Simulation summary

crystal & system & method & remark & result \\
\hline
RuCp2 adsorbed on bare β-Si3N4(10-10) & coverage 0.76 per nm², intact & r2SCAN+rVV10 & - & d_min(Ru_ads-Si_surf) 2.62 Å; maximum change in Ru–C bond length upon adsorption 0.088 Å; largest change in d(C–C) from the free to the adsorbed molecule -0.017 Å \\
Ir(111)-(2×2) with 0.25 ML of O in fcc sites & surface Ir atom (bonded to 9 Ir, and to O of the adsorbate; 1.2 Å below the adsorbate-free surface's top heavy atom) beside intact adsorbed tBuOH, coverage 0.98 per nm² & RPBE ΔSCF on r2SCAN+rVV10 geometries & its lab check passed, but had no case like this & BE(Ir 4f7/2) relative to the Fermi edge with single-line experimental calibration 60.42 eV; ΔEB(Ir 4f7/2) relative to the substrate line -0.39 eV \\
bare non-crystalline Al2O3 & one impact of a neutral 15 eV Ar atom, incident along the normal, aimed at a point 0.1 Å from the highest atom, which is O, on a line that passes 0.10 Å from O at the top and 1.49 Å from Al 0.5 Å below the top, slab at 0 K & r2SCAN molecular dynamics & one trajectory, not a mean; a learned potential made the glass & Ar projectile depth at deepest penetration (from the topmost host atom, positive downward) -0.46 Å; distance of closest approach between the projectile and any Al atom 2.18 Å; distance of closest approach between the projectile and any O atom 1.78 Å \\
alpha-cristobalite SiO2 (101) surface carrying 4.9 × 10¹⁴ single silanols/cm² & band of the Si-O stretch of O bonded to Hf and Si (mixed with the Hf-O stretch of O bonded to Hf and Si; O-C stretch of CH3 bonded to O; one mode per cell) at the reacting site before the step O-Hf(OMe)3* + H2O → O-Hf(OH)(OMe)2* + MeOH (earlier: Hf(OMe)4 monomer binds at O-H and loses OMe as MeOH), 1.6 nm² cell & rev-vdW-DF2 & such values missed their lab check in r2SCAN+rVV10 & harmonic wavenumber 1006 cm-1 \\